formula & symmetry & case & functional & max. displacement of host atoms [Å] \\
\hline
ordered Hf$_{0.5}$Zr$_{0.5}$SiO$_4$ & #119 & neutral hydrogen interstitial defect (H$_{i}$), 36 atoms/cell & r2SCAN meta-GGA & 0.419 \\
Y2GeI2 & R-3m & neutral I interstitial, 35-atom cell & PBE+D3(BJ) & 2.478 \\
rutile magnesium fluoride & #136 & neutral hydrogen interstitial defect (H$_{i}$), 24 atoms/cell & DFT (PBEsol) & 0.180 \\
rock-salt TiN & Fm-3m & neutral C interstitial, 32-atom cell & DFT (PBE) & 1.266 \\
Ta$_2$WNb$_3$C$_3$N$_3$ & #157 & neutral nitrogen self-interstitial (N$_{i}$), 36 atoms/cell & DFT (PBEsol) & 0.646 \\
WO$_3$ (tungsten trioxide) & #129 & neutral oxygen monovacancy (V$_{O}$) (next to 1 W), 32 atoms/cell & DFT (PBE) & 0.400 \\
SiGe & P21 & neutral H interstitial, 32-atom cell & r2SCAN meta-GGA & 0.479 \\
ordered BiBr$_{0.5}$I$_{2.5}$ & #8 & neutral bromine self-interstitial (Br$_{i}$), 24 atoms/cell & PBE+D3(BJ) & 1.549 \\
Sr2PdO3 & Immm & neutral Sr interstitial, 30-atom cell & r2SCAN meta-GGA & 0.603 \\
NiAs$_2$ (nickel diarsenide) & #2 & neutral lithium interstitial defect (Li$_{i}$), 30 atoms/cell & DFT (PBEsol) & 0.820 \\
In2AlN3 & Cmc21 & neutral Al interstitial, 36-atom cell & DFT (PBEsol) & 1.071 \\
galena (PbS) & Fm-3m & neutral O interstitial, 32-atom cell & DFT (PBEsol) & 0.502 \\
Al$_3$N$_2$P & #44 & neutral lithium interstitial defect (Li$_{i}$), 30 atoms/cell & DFT (PBE) & 0.271 \\
ZrPtSi & #62 & neutral zirconium self-interstitial (Zr$_{i}$), 24 atoms/cell & DFT (PBE) & 0.885 \\
rock-salt tin telluride & #225 & neutral copper interstitial defect (Cu$_{i}$), 32 atoms/cell & DFT (PBE) & 0.202 \\
fcc Ir & Fm-3m & neutral C interstitial, 27-atom cell & r2SCAN meta-GGA & 0.112 \\